First-principles data

LAK predicts that orthorhombic Nb-Ta-Mo compound Nb₂TaMo in No. 47 has a N(E) within ~0.2 eV of EF of 1.079 states/eV per atom and an avg. Fermi velocity vF of 5.653 10⁵ m/s.

r2SCAN predicts that triclinic Tc₂As₃P₅ in No. 1 has a min. optical phonon freq. at Γ (imag. as negative) of 125.3 cm^-1.

TM gives cubic Sr₃GeO₅ in No. 215 a calculated lowest direct band-gap energy E_dir of 2.224 eV.

r2SCAN predicts that SnSi6C in Pm (-0.75% biaxial strain in the (100) plane) has a strain energy of 1.597 meV atom⁻¹ and a mean biaxial stress (tension positive) of -1.856 GPa.

PBEsol gives tetragonal Ta-V-Rh compound TaVRh₂ in No. 123 an average volume per atom of 14.3 A^3/atom.

r2SCAN+rVV10 gives rhombohedral GeSiC₃ in No. 166 (remark: without LO-TO splitting) a highest phonon wavenumber at q = 0 (without LO–TO splitting) of 1186 cm^-1.

WC predicts that orthorhombic Sc-Zr-Ni compound ScZrNi₂ in No. 38 has a N(E) within ~0.2 eV of EF of 0.723 states/eV per atom and an avg. Fermi velocity vF of 3.181 10⁵ m/s.

PBEsol predicts that Sn2Ge4SiC in Fmm2 (+0.8% uniaxial strain along [001]) has a min. optical phonon freq. at Γ (imag. as negative) of 69.73 cm^-1.

r2SCAN predicts that Ga3B2As4Sb in Imm2 has a min. optical phonon freq. at Γ (imag. as negative) of 50.36 cm^-1.

r2SCAN gives β-molybdenum diboride in No. 166 (5 GPa) a N(E) within ~0.2 eV of EF of 0.293 states/eV per atom.

PBEsol predicts that tetragonal SnCuLiMgSe₄ in No. 82 has a calculated band gap of 0.55 eV.

PBEsol predicts that orthorhombic Ti₃N₄ (titanium(IV) nitride) in No. 62 has an average volume per atom of 9.8 A^3/atom.

SG4 predicts that monoclinic In₃AlP₃As in No. 6 has a ΔEf of -0.21 eV atom⁻¹.

r2SCAN predicts that triclinic CdZn₃Be₂Se₄Te₂ in No. 1 (remark: doubtful) has a hole effective mass (harmonic mean over directions) of 0.316 m_e.

GFN1-xTB (tight binding) gives tetragonal B₄P₂AsSb in No. 115 an elastic stiffness coefficient c13 of 86.84 GPa, an elastic stiffness coefficient c33 of 265.2 GPa, an elastic stiffness coefficient c44 of 130.7 GPa, an isotropic Poisson ratio (VRH) of 0.192, a HV (empirical estimate) of 17.27 GPa and a polycrystalline longitudinal sound velocity of 7.987 km s⁻¹.

r2SCAN+SOC predicts that rhombohedral barium osmium bismuth oxide (Ba₂OsBiO₆) in No. 148 (6 GPa) (remark: not the ground state) has a largest atomic spin magnetic moment of 2.032 μB and a largest magnitude of the atomic orbital moment μL of 0.077 μB.